DFT results

Task: estimate the DFT-r2SCAN result for Ta2TiNb12 (I4/m) (-0.75% uniaxial strain along [001]).
Answer: mean transverse strain 0.274 %